{"formula": "Sr5Ta6O20", "sg": "P-1", "xc": "DFT (r2SCAN)", "surface energy weighted by Wulff facet area fractions [J m-2]": 0.85, "fractional area of the dominant set of symmetry-equivalent faces on the Wulff polyhedron [%]": 48, "Wulff shape flatness": 2.28, "Wulff shape elongation": 1.05, "sphericity of the Wulff shape": 0.81, "energy of formation of a 5 nm nanocrystal [eV per atom]": -3.194}
{"formula": "UReB4", "sg": "Pmmm", "xc": "DFT (r2SCAN)", "surface energy weighted by Wulff facet area fractions [J m-2]": 1.66, "Wulff shape flatness": 1.19, "Wulff shape elongation": 1.06, "sphericity of the Wulff shape": 0.91, "energy of formation of a 5 nm nanocrystal [eV per atom]": -0.139}
{"formula": "CsHf2Ge2As2", "sg": "I4/mmm", "xc": "r2SCAN+rVV10", "surface energy weighted by Wulff facet area fractions [J m-2]": 0.73, "fractional area of the dominant set of symmetry-equivalent faces on the Wulff polyhedron [%]": 46, "Wulff shape flatness": 2, "Wulff shape elongation": 1, "sphericity of the Wulff shape": 0.85, "energy of formation of a 5 nm nanocrystal [eV per atom]": -0.601}
{"formula": "VW5Sn", "sg": "I4/mmm", "xc": "DFT (r2SCAN)", "surface energy weighted by Wulff facet area fractions [J m-2]": 1.52, "fractional area of the dominant set of symmetry-equivalent faces on the Wulff polyhedron [%]": 64, "Wulff shape flatness": 3.49, "Wulff shape elongation": 1, "sphericity of the Wulff shape": 0.70, "energy of formation of a 5 nm nanocrystal [eV per atom]": 0.267}
{"formula": "PdO2", "sg": "C2/m", "xc": "r2SCAN+rVV10", "surface energy weighted by Wulff facet area fractions [J m-2]": 1.09, "fractional area of the dominant set of symmetry-equivalent faces on the Wulff polyhedron [%]": 35, "Wulff shape flatness": 3.13, "Wulff shape elongation": 1.17, "sphericity of the Wulff shape": 0.71, "energy of formation of a 5 nm nanocrystal [eV per atom]": -0.353}
{"formula": "La2YMgO5Cl", "sg": "P2_1/c", "xc": "r2SCAN+rVV10", "surface energy weighted by Wulff facet area fractions [J m-2]": 0.61, "fractional area of the dominant set of symmetry-equivalent faces on the Wulff polyhedron [%]": 64, "Wulff shape flatness": 3.45, "Wulff shape elongation": 1.02, "sphericity of the Wulff shape": 0.71, "energy of formation of a 5 nm nanocrystal [eV per atom]": -3.428}
{"formula": "CsNb16Si4Te16", "sg": "P4/m", "xc": "r2SCAN+rVV10", "surface energy weighted by Wulff facet area fractions [J m-2]": 0.20, "fractional area of the dominant set of symmetry-equivalent faces on the Wulff polyhedron [%]": 63, "Wulff shape flatness": 1, "Wulff shape elongation": 8.29, "sphericity of the Wulff shape": 0.62, "energy of formation of a 5 nm nanocrystal [eV per atom]": -0.684}
{"formula": "Na8HfSi6O18", "sg": "R-3m", "xc": "DFT (r2SCAN)", "surface energy weighted by Wulff facet area fractions [J m-2]": 1.17, "Wulff shape flatness": 1.57, "Wulff shape elongation": 1, "energy of formation of a 5 nm nanocrystal [eV per atom]": -2.658}